## Tc2FeSi (Fm-3m)
GGA-PBE results
maximum local moment m_max: 2.33 Bohr magnetons
net magnetization: 0.00 T
absolute value of the spin polarization at E_F: 0.0 %
lowest energy among non-FM spin configurations, referenced to FM: -18 meV per magnetic atom

## lithium nickelate (LiNiO₂) (P2₁/c)
r²SCAN results
remark: the magnetic order is undecided
maximum local moment m_max: 0.84 Bohr magnetons
net magnetization: 0.00 T
lowest energy among non-FM spin configurations, referenced to FM: 0.0 meV per magnetic atom

## MnK₂Te₂ (Ibam)
GGA-PBE results
maximum local moment m_max: 4.04 Bohr magnetons
net magnetization: 0.00 T
lowest energy among non-FM spin configurations, referenced to FM: -199 meV per magnetic atom

## Ag₃K₄O₄ (I4/mmm)
r²SCAN results
remark: the magnetic order is undecided
maximum local moment m_max: 0.25 Bohr magnetons
net magnetization: 0.00 T
absolute value of the spin polarization at E_F: 0.0 %
lowest energy among non-FM spin configurations, referenced to FM: -3.1 meV per magnetic atom